Simulation summary

r2SCAN predicts that CeSm2YN4 (P2/m) has a heat of formation of -1.79 eV atom⁻¹.
r2SCAN+U gives CsTiVF6 (Imma) a heat of formation of -3.38 eV atom⁻¹.
r2SCAN gives Ta4CoAs (P4/mcc) a heat of formation of -0.31 eV atom⁻¹.
r2SCAN gives Pd9Ga2Sb (P4/mmm) a heat of formation of -0.44 eV atom⁻¹.
r2SCAN+rVV10 gives CsCeAuTe3 (Cmcm) a heat of formation of -1.15 eV atom⁻¹.
r2SCAN+rVV10 gives EuLu2Se4 (Pnma) a heat of formation of -2.20 eV atom⁻¹.
r2SCAN+rVV10 gives C10H9CdNO8 (P-1) a heat of formation of -0.61 eV atom⁻¹.
r2SCAN gives Ti2V3Mn (R-3m) a heat of formation of -0.04 eV atom⁻¹.
r2SCAN gives Y3Co4Si4 (Immm) a heat of formation of -0.66 eV atom⁻¹.
r2SCAN gives Ba3Sr4In4 (Immm) a heat of formation of -0.41 eV atom⁻¹.
r2SCAN+rVV10 predicts that BaYb2Se4 (Pnma) has a heat of formation of -2.07 eV atom⁻¹.
r2SCAN+U+rVV10 gives Cs3TlMn2Cl8 (P-3m1) a heat of formation of -1.83 eV atom⁻¹.
r2SCAN predicts that MgHfPdAu (F-43m) has a heat of formation of -0.65 eV atom⁻¹.
r2SCAN predicts that La2YPd2 (P4/mbm) has a heat of formation of -0.68 eV atom⁻¹.
r2SCAN predicts that Y2Ni3PdAs4 (P-4m2) has a heat of formation of -0.85 eV atom⁻¹.
r2SCAN+U gives KCu4(AsO4)3 (C2/c) a heat of formation of -1.30 eV atom⁻¹.
r2SCAN+rVV10 gives CdPtBr5 (C2/c) a heat of formation of -0.59 eV atom⁻¹.
r2SCAN gives Y2Pt3InAl4 (P-4m2) a heat of formation of -1.02 eV atom⁻¹.
r2SCAN predicts that Sc6AsP2S3 (C2/m) has a heat of formation of -1.93 eV atom⁻¹.
r2SCAN+rVV10 gives Li2AgYBr6 (C2) a heat of formation of -1.62 eV atom⁻¹.
r2SCAN predicts that Ba5PdAg2O (Cmc21) has a heat of formation of -0.83 eV atom⁻¹.
r2SCAN gives V3Mn2Rh (P4/mmm) a heat of formation of -0.25 eV atom⁻¹.
r2SCAN predicts that Co2NiInN (P4/mmm) has a heat of formation of -0.02 eV atom⁻¹.
r2SCAN+U gives Ba4FeTa10O30 (Imm2) a heat of formation of -3.27 eV atom⁻¹.
r2SCAN gives HfCr6Ga6 (Imm2) a heat of formation of -0.10 eV atom⁻¹.
r2SCAN predicts that ScZrRhZn (P4mm) has a heat of formation of -0.64 eV atom⁻¹.
r2SCAN gives ScFe5 (F-43m) a heat of formation of -0.04 eV atom⁻¹.
r2SCAN+rVV10 predicts that Rb5O2Cl (I4/mcm) has a heat of formation of -1.41 eV atom⁻¹.
r2SCAN predicts that CaMg2Ti2O7 (Cmc21) has a heat of formation of -3.23 eV atom⁻¹.
r2SCAN+rVV10 gives RbTlSe4 (Cm) a heat of formation of -0.48 eV atom⁻¹.
r2SCAN+U predicts that U2PuO6 (Immm) has a heat of formation of -3.66 eV atom⁻¹.
r2SCAN+rVV10 predicts that C13H11Br2NO (P-1) has a heat of formation of -0.11 eV atom⁻¹.